| compound | space group | system | functional | remark | result |
|---|---|---|---|---|---|
| Al7BN8 | Cm | Ca on B's site, an ordered alloy | HSE06 | not checked against measurements | free-to-bound emission linewidth at 300 K (electron capture in charge state 0) 0.63 eV |
| dysprosium oxide | Ia-3 | niobium atom occupying a dysprosium lattice site (Nb_Dy), at the 8a Wyckoff position with 6 O nearest neighbours, average distance 2.28 Å | HSE06 | - | photoluminescence linewidth at 300 K for recombination of a valence-band hole with the defect in charge state +1 0.69 eV |
| In3AlAs4 (indium aluminum arsenide) | P-43m | rhodium atom occupying an indium lattice site (Rh_In), alloy with an ordered atomic arrangement | HSE06 | - | free-to-bound emission linewidth at 300 K (electron capture in charge state +1) 0.24 eV |
| GaAl3P4 (gallium aluminum phosphide) | P-43m | carbon atom occupying a gallium lattice site (C_Ga), alloy with an ordered atomic arrangement | DD-RSH-CAM | a charge may not be stable; this method missed its lab check on levels | photoluminescence linewidth at 300 K for recombination of a valence-band hole with the defect in charge state 0 0.25 eV |
| zinc-blende cadmium telluride | F-43m | arsenic atom occupying a tellurium lattice site (As_Te) | DD-RSH-CAM | not converged with the cell's size; a lower state may be missing; this method missed its lab check on levels | free-to-bound emission linewidth at 300 K (electron capture in charge state 0) 0.25 eV |
| InAl3P4 (indium aluminum phosphide) | P-43m | niobium atom occupying an indium lattice site (Nb_In), alloy with an ordered atomic arrangement | HSE06 | - | free-to-bound emission linewidth at 300 K (electron capture in charge state +1) 0.25 eV |
| InAl3As4 (indium aluminum arsenide) | P-43m | tin atom occupying an aluminum lattice site (Sn_Al), alloy with an ordered atomic arrangement | DD-RSH-CAM | a lower state may be missing; a charge may not be stable; this method missed its lab check on levels | photoluminescence linewidth at 300 K for recombination of a valence-band hole with the defect in charge state 0 0.25 eV |
| silicon carbodiimide nitride | Aea2 | cobalt atom occupying a silicon lattice site (Co_Si) | DD-RSH-CAM | this method missed its lab check on levels | free-to-bound emission linewidth at 300 K (electron capture in charge state -1) 0.77 eV |
| zinc-blende GeSi | - | copper atom occupying a germanium lattice site (Cu_Ge) | DD-RSH-CAM | a charge may not be stable; this method missed its lab check on levels | free-to-bound emission linewidth at 300 K (electron capture in charge state 0) 0.24 eV |
| rutile magnesium fluoride | - | manganese atom occupying a magnesium lattice site (Mn_Mg) | DD-RSH-CAM | this method missed its lab check on levels | free-to-bound emission linewidth at 300 K (electron capture in charge state +1) 1.11 eV |
| MgZn3Se4 (magnesium zinc selenide) | P-43m | vanadium atom occupying a zinc lattice site, alloy with an ordered atomic arrangement | DD-RSH-CAM | this method missed its lab check on levels | free-to-bound emission linewidth at 300 K (electron capture in charge state +1) 0.41 eV |
| InAlP2 (indium aluminum phosphide) | P-4m2 | bismuth atom occupying a phosphorus lattice site (Bi_P) | HSE06 | not converged with the cell's size | free-to-bound emission linewidth at 300 K (electron capture in charge state +1) 0.28 eV |